First-principles data

formula	symmetry	case	theory	result
Tl2WF6	P21/c	-	r2SCAN+U	magnetic moment 0.22 Bohr magnetons per atom
CeFeH5	Immm	-	DFT (r2SCAN)	Ce 5d PDOS at EF (states/eV/Ce atom) 0.050; Ce 4f PDOS at EF (states/eV/Ce atom) 2.48; Fe 3d PDOS at EF (states/eV/Fe atom) 0.34; H 1s PDOS at EF (states/eV/H atom) 0.008
Ti3Fe2	P4/mmm	57Fe nuclear gamma resonance (NGR) spectrum	DFT (r2SCAN)	average Mössbauer isomer shift with respect to α-iron -0.28 mm/s
ErYO2Te	P21/m	-	r2SCAN shifted to the HSE06 gap	long-wavelength index of refraction 2.36; high-frequency relative permittivity 5.58; real part of the complex refractive index at 589 nm 2.49; optical anisotropy Δn in the long-wavelength limit 0.133; Δn(589 nm) 0.180; Abbe value 14
C12H14CdCl2N2	P21/c	-	r2SCAN+rVV10	elastic constant C46 4.1 GPa
Ba2MgAu4Sn3	P-4m2	119Sn nuclear gamma resonance (NGR) spectrum	DFT (r2SCAN)	average isomer shift relative to CaSnO3 or SnO2 1.92 mm/s
Ca2Pd3PtAs4	P-4m2	-	DFT (r2SCAN)	intensity reflection coefficient at 450 nm 31 %; intensity reflection coefficient at 550 nm 53 %; intensity reflection coefficient at 633 nm 64 %; intensity reflection coefficient at 650 nm 65 %
K3CrPu3S8	R-3m	-	r2SCAN+rVV10	plasma energy ħω_p 0.31 eV; RMS Fermi velocity 0.42 ×10⁵ m/s; ρ·λ 308 ×10⁻¹⁶ Ω m²; minimum plasma energy ħω_p 0.03 eV; highest plasma frequency ωp in any direction 0.38 eV; ρλ along the most favorable axis 211 ×10⁻¹⁶ Ω m²
SrMnCl6	C2/c	-	r2SCAN+U+rVV10 shifted to the HSE06 gap	refractive index n for 589 nm light polarised at 4° to the c axis 2.44; n(589 nm) nearly ⊥ bc 2.61; nb(589 nm) 3.03
Ca2Ni4InAs3	P-4m2	-	DFT (r2SCAN)	nickel 3d occupation number per atom 9.0; normalized first moment of the occupied Ni 3d projected density of states about EF -1.88 eV; indium 5s occupation number per atom 1.3; normalized first moment of the occupied In 5s projected density of states about EF -6.13 eV; indium 5p occupation number per atom 2.4; arsenic 4s occupation number per atom 1.7
Ca2MgIr2	Immm	-	DFT (r2SCAN)	worst-axis resistivity scaling figure of merit ρ0 × λ 32.9 ×10⁻¹⁶ Ω m²; transport spin polarisation 4 %
ordered YGe0.5Si0.5	Pmc21	-	DFT (r2SCAN)	imaginary part of the interband dielectric function at 3 eV 16; imaginary part of the interband dielectric function at 5 eV 11